Simulation summary

The reaction O-H* + Sb(NMe2)3 → O-Sb(NMe2)2* + HNMe2 (first ligand exchange) on α-cristobalite SiO2(101) with 4.9 single silanols per nm² (1.63 nm² cell) was studied in ωB97M-V//r²SCAN+rVV10 (remark: not checked against measurements), where its adsorption energy before reaction (negative if bound) equals -1.03 eV, its reaction energy (from the separated reactants to the separated products) equals -1.15 eV, its reaction energy (from the separated reactants to the adsorbed products, before desorption) equals -1.16 eV and its desorption energy of the gaseous product equals 0.01 eV. The etch step (*Si)2(*SiBr)SiBr + H(g) → (*Si)(*SiBr)SiHBr + *Si• (H• breaking the Si-Si back bond) on dimer-reconstructed Si(100)-(2×1) surface with each dimer atom capped by one Br (lateral cell area of 1.18 nm²) was studied in HSE06-D3(BJ)//r²SCAN+rVV10 with a CCSD(T) cluster correction (remark: not checked against measurements), where its adsorption energy before reaction (negative if bound) equals -0.03 eV and its reaction energy (from the separated reactants to the product) equals -0.71 eV. Within HSE06-D3(BJ)//r²SCAN+rVV10 with a ωB97M-V cluster correction, the etch step (*Ge)SiI3 + H(g) → *Ge• + SiHI3(g) (H• breaking the last Si-Ge back bond, from the Si side) on Ge(111), with one H on each top Ge atom (1.25 nm² cell) (remark: not checked against measurements) is found to have an adsorption energy before reaction (negative if bound) of 0.04 eV, a reaction energy (from the separated reactants to the separated products) of -0.67 eV, a reaction energy (from the separated reactants to the adsorbed products, before desorption) of -1.28 eV and a desorption energy of the gaseous product of 0.61 eV.